compound  symmetry  case  method  result
Al4AsP3  #215  -  GGA-PBEsol  harmonic average of the effective mass of holes over crystal directions 0.321 m_e; G_VRH 44.17 GPa; aggregate Young's modulus Y (VRH) 112.6 GPa; maximum zone-centre vibrational frequency of the computational cell 423.1 1/cm; excess enthalpy over a mechanical mixture of F-43m AlAs and F-43m AlP 5.261 meV/atom; Poisson's ratio ν_H in the Hill approximation 0.274
SnTe2Zn  #160  isolated sheet, 2 layers  DFT-LDA  harmonic average of the effective mass of holes over crystal directions 0.171 m_e